First-principles data

We ran LDA on a neutral Cu vacancy (3-fold site) in Cu8O7 in I-4m2 (30-atom cell) and found that its electronic density of states near the Fermi level (within about 0.4 eV) is 0.606 states/eV per atom, its cell spin magnetic moment is 0.014 μ_B and its largest local magnetic moment (spin contribution) is 0.002 μ_B. When cubic MoMn2Al in Fm-3m is calculated with r2SCAN (remark: doubtful), the electronic density of states near the Fermi level (within about 0.4 eV) is 0.484 states/eV per atom, the spin polarization around the Fermi energy is 0.79 % and the largest local magnetic moment (spin contribution) is 3.461 μ_B. When an In_{Ti} center in hexagonal Ti2GaN in P63/mmc (6.25% In) is calculated with r²SCAN+D3(BJ)-ATM, the electronic density of states near the Fermi level (within about 0.4 eV) is 0.425 states/eV per atom. We ran HSE06 on tetragonal SrPt2ZnIn in I-4m2 and found that its electronic density of states near the Fermi level (within about 0.4 eV) is 0.356 states/eV per atom.